Within DFT (LDA), WRh2Al in P4/mmm is found to have a K0 of 277 GPa.
Within SevenNet-l3i5 (machine-learned potential), barium scandium oxide (Ba₂Sc₂O₅) in P2₁/c is found to have a K0 of 59 GPa.
intermetallic PdAgCu₃ in C2/c was studied in EAM (force field), where its K0 equals 132 GPa.
Within Stillinger-Weber (force field), Cd₅SeTe₄ in I-4m2 is found to have a K0 of 45 GPa.
ZrNbIr10 in C2/m was studied in DFT-PBEsol, where its K0 equals 335 GPa.
intermetallic CrNi₂Ga in P4/mmm was studied in DFT (LDA), where its K0 equals 201 GPa.
Sr2CuO2ClBr in I4mm was studied in MACE-MPA-0 (machine-learned potential), where its K0 equals 49 GPa.
plutonium oxide (PuO) in R-3m was studied in MACE-MPA-0 (machine-learned potential) (remark: doubtful), where its K0 equals 149 GPa.
Within DFT-HSE06, rock-salt gallium(III) arsenide in Fm-3m is found to have a K0 of 84 GPa. As measured, GaAs (F-43m) has a bulk modulus of 75.5 GPa (300 K, adiabatic).
Within DFT-r2SCAN, yttrium manganese osmium silicide (Y₂Mn₃OsSi₄) in P-4m2 is found to have a K0 of 137 GPa.
Ba₂CoPO₆ in Fm-3m (constrained to the Sr₂CoPO₆ lattice) was studied in DFT-PBEsol, where its K0 equals 245 GPa.
Within DFT-r2SCAN, Mg₃HgS₃Se in Amm2 is found to have a K0 of 57 GPa.
Y₄CuSeS₂ in P2/m was studied in MACE-MPA-0 (machine-learned potential), where its K0 equals 73 GPa.
intermetallic Cu₃Co₂PtNi₂ in Fmmm was studied in EAM (force field), where its K0 equals 177 GPa.
Within DFT-PBEsol, intermetallic FePt₄Zn in P4/mmm is found to have a K0 of 240 GPa.
intermetallic WCo₂Zn in P4/mmm was studied in SevenNet-l3i5 (machine-learned potential) (remark: doubtful: it relaxed to a cell whose proportions differ from the given one's by over 8%), where its K0 equals 282 GPa.